Crystal	Case	Theory	Remark	Result
amorphous In-Ga mixed oxide with a molar In-to-Ga ratio of 2:1	In atom (bonded to 6 O at 2.10 to 2.39 Å), undefected host, quenched structure no. 2	r2SCAN with semicore states	such values missed their lab check, which had only other elements; a learned potential made the glass	QCC C_Q for In-115 227 MHz
reaction of [ReO₂F₃(H₂O)] with HF in water to give [ReO₂F₃(HF)] and H₂O	-	r2SCAN-D4/SMD//B3LYP-D4 with no outer waters	not checked against measurements, and ωB97M-V/SMD's mean absolute error on binding constants is 8.1 log units	log K at 25 °C -7.7
the reaction Ru(tmm)(CO)3* → Ru(tmm)(CO)2* + CO* on Ru(0001) precovered with 10.1 O per nm²	1.59 nm² cell, tmm: trimethylenemethane	harmonic transition-state theory on rev-vdW-DF2	this method missed its lab check on clean surfaces' barriers; may be too fast, as any rise to the separated fragments isn't counted	decadic logarithm of the forward rate coefficient in s⁻¹ at 200 °C 10.0; decadic logarithm of the forward rate coefficient in s⁻¹ at 300 °C 10.5; decadic logarithm of the forward rate coefficient in s⁻¹ at 400 °C 10.8; log10 of the reactive uptake coefficient at 300 °C, excluding site blocking by the layer 0.0
interstitially incorporated Mg in amorphous Ti₃₇Al₂₇C₃₆	starting positions at the largest voids, after relaxation, mean over sites	r2SCAN	this method missed its lab check; a learned potential made the glass; single hops understate the barrier to diffusion	lowest single-hop migration barrier 1.25 eV; transition-state solution energy for the easiest hop, relative to bulk magnesium 1.91 eV
amorphous Ga-Zn oxide (Ga:Zn = 2:1)	O atom (neighbours Ga at 1.82 Å (which has 3 O), Zn at 1.96 Å (4 O), Zn at 2.15 Å (4 O), Zn at 2.26 Å (4 O); 2.37 Å from the defect) at an O vacancy (charge +1; the missing O was bonded to 2 Ga and 1 Zn; nearest metals Ga at 1.7 Å, Ga at 1.8 Å, Zn at 2.2 Å, Zn at 3.0 Å and Ga at 3.0 Å)	HSE06 on r2SCAN geometries	a learned potential made the glass; this form is never the stable one in HSE06	spin-up minus spin-down s-electron count in the atomic PAW sphere 0.005 electrons; p-orbital spin population in the atom's PAW sphere 0.050 electrons
an extra Y atom in amorphous Al2O3	Fermi level at mid-gap	DD-PBE0 on r2SCAN geometries	not checked against measurements; a learned potential made the glass	charge state with the lowest formation energy 3 e
clean W(110) surface	reaction HfCl4 → HfCl3* + Cl* at a full inhibitor layer of butyl(dimethylamino)dimethylsilane (bound by SiMe2(nBu)(NMe2) → SiC8H20N* + ½ H2; 2.0 per nm²), less one molecule per cell,, 10 Pa gas pressure, 1.48 nm² cell	transition-state theory on rev-vdW-DF2//r2SCAN+rVV10	not checked against measurements; from a constrained structure, not a true saddle; the rate leaves out the wait in a deeper state, so may be far too fast; the top may be a constrained point on the way into the layer; with estimated vibrations	log₁₀ of the net reaction rate per surface site (s⁻¹) at 150 °C, side reactions ignored 2.4; log₁₀ of the net reaction rate per surface site (s⁻¹) at 250 °C, side reactions ignored 1.8; log₁₀ of the net reaction rate per surface site (s⁻¹) at 350 °C, side reactions ignored 1.4
the reaction MoF6* + B* → MoF5* + BF* on Mo(111)	-	harmonic transition-state theory on rev-vdW-DF2	this method missed its lab check on barriers; the path may rise further; only an estimate, as no saddle converged	log10(kf/s⁻¹) at 200 °C, per site at unit coverages 6.6; log10(kf/s⁻¹) at 300 °C, per site at unit coverages 7.4; log10(kf/s⁻¹) at 400 °C, per site at unit coverages 7.9; log10 of the site-normalized backward rate constant in s⁻¹ at unit coverages, 300 °C -10.0
bare p(2x2) Si(100) slab with buckled Si–Si dimers	band of the Si-N stretch of N bonded to two C and Si (mixed with the motion of the slab's own bonds; one mode per cell) at the reacting site after the step Hf(NEtMe)4 → Hf(NEtMe)3* + NEtMe*, A_cell = 1.2 nm²	r2SCAN+rVV10	the product may have lower forms	average length of the stretching bonds 1.742 Å; Cartesian spring constant between the bonded atoms along the internuclear axis 18.8 eV/Å²; weight of the assigned motion in the band 40 %
cation-deficient wurtzite ZnO with 6.25% of cation sites vacant to compensate La on 12.5% of cation sites	σ = 0, single SQS configuration, Zn₃₉La₆O₄₈	r2SCAN+rVV10	this method missed its lab check; the cell is held, and may deform if free	εxx^∞ (x ⊥ c) 4.21; ion-clamped dielectric constant parallel to c 4.28
SiH₂Cl₂ on Ir(111) with one fcc-hollow O per four surface Ir atoms in a (2×2) arrangement	molecular adsorption, coverage 0.98 nm⁻²	r2SCAN+rVV10	at best metastable, as a reacted form is lower in r2SCAN+rVV10	distortion energy of the surface on adsorption 0.05 eV; adsorbate preparation energy 0.12 eV; interaction term of the adsorption energy, with adsorbate and surface in their deformed geometries -1.04 eV; nonlocal correlation contribution to the adsorption energy (dispersion) -0.42 eV; change in zero-point vibrational energy on adsorption -0.02 eV; highest harmonic vibrational frequency of the adsorbate 2270 cm-1
one nickel atom on an unsupported 1T-phase HfSe₂ monolayer with one selenium vacancy on the upper side	-	RPBE on r2SCAN+rVV10 geometries	the same calculation in r2SCAN+rVV10 missed its lab check	binding energy at the global-minimum site with respect to the free atom, positive if bound 3.95 eV; saddle-point energy for permeation relative to the free atom -2.63 eV; lowest-energy-site energy with respect to an adatom on the pristine monolayer -0.46 eV; energy at the through-sheet saddle point with respect to an adatom on the defect-free sheet 0.87 eV